Simulation summary

We ran GGA-PBE on trigonal ordered In<sub>0.5</sub>Ga<sub>0.5</sub>Sb [P3m1, no. 156] and found that its bulk modulus is 39 GPa. When orthorhombic Al1 Cu1 Ta2 [Pmmm, no. 47] is calculated with PET-OMAD-S (machine-learned potential), the bulk modulus is 167 GPa. We ran MACE-MPA-0+D3(BJ) (machine-learned potential) on SnGeSi4O12 [C2] and found that its bulk modulus is 40 GPa. When tetragonal ordered InTe<sub>0.5</sub>Se<sub>0.5</sub> [P4/mmm, no. 123] is calculated with GGA-PBE, the bulk modulus is 44 GPa. When cubic ordered Ta<sub>0.5</sub>Nb<sub>0.5</sub> [Pm-3m, no. 221] is calculated with GGA-PBEsol, the bulk modulus is 195 GPa. We ran GGA-PBE on cubic Ba1 Mg1 O6 Sr1 W1 [F-43m, no. 216] and found that its bulk modulus is 126 GPa. We ran GGA-PBEsol on cubic Cd1 Pb1 Pt1 [F-43m, no. 216] and found that its bulk modulus is 88 GPa. We ran PBEsol+D3(BJ) on cubic ordered HgTe<sub>0.25</sub>S<sub>0.75</sub> [P-43m, no. 215] and found that its bulk modulus is 60 GPa. When trigonal ordered Mg<sub>1.5</sub>Zn<sub>0.5</sub>GeO<sub>4</sub> [P-3m1, no. 164] is calculated with MACE-MPA-0+D3(BJ) (machine-learned potential), the bulk modulus is 117 GPa. We ran MACE-MPA-0 (machine-learned potential) on Pb4SnTe2S3 [C2/m] and found that its bulk modulus is 41 GPa. When Ti4NbN5 [R-3m] is calculated with SevenNet-0 (machine-learned potential), the bulk modulus is 277 GPa. When tetragonal Ba1 S2 Te1 [P-42<sub>1</sub>m, no. 113] is calculated with SevenNet-0 (machine-learned potential), the bulk modulus is 26 GPa. As measured, Cl1 Cs1 (Pm-3m) has a bulk modulus of 18.09 GPa (Cl1 Cs1 type, single crystal, 298 K, adiabatic, ultrasonic pulse). We ran LDA on cubic Cl1 Cs1 [Pm-3m, no. 221] and found that its bulk modulus is 25 GPa. We ran PET-MAD-S 1.6 (machine-learned potential) on CaSnTe2 [P4/mmm] and found that its bulk modulus is 41 GPa. We ran GGA-PBEsol on rhombohedral ordered Cd<sub>0.8</sub>Hg<sub>0.2</sub>Te [R3m, no. 160] and found that its bulk modulus is 42 GPa. When rhombohedral ordered Ge<sub>2</sub>Sn<sub>0.5</sub>Si<sub>0.5</sub>N<sub>4</sub> [R3m, no. 160] is calculated with PET-MAD-S 1.6 (machine-learned potential), the bulk modulus is 236 GPa.